[DFT-r2SCAN] Ca2 Pu1 Ru2 [I4/mmm, No. 139]: theoretical band gap E_g = 0.00 eV
[DFT-r2SCAN] Cu2 Sn1 Zr1(11-20) surface [P6_3/mmc, No. 194]: r2SCAN molecular adsorption energy of H2O = -1.14 eV
[r²SCAN+rVV10] α-aluminium oxide(0001) surface [R-3c, No. 167]: E_vac − E_VBM = 6.64 eV
[DFT-HSE06] Ba2LaNbO6 [C2/m]: theoretical E_g^dir = 4.70 eV, theoretical band gap with SOC = 4.59 eV